Simulation summary

tetragonal MgRh₄CoGa₂ [P4/mmm, no. 123], +2.4% shear strain between [001] and [110] / HSE06 / density of states within about 0.2 eV of the Fermi energy 0.290 states/eV per atom / spin polarization near the Fermi level -12.66 % / largest local magnetic moment (spin contribution) 2.473 μ_B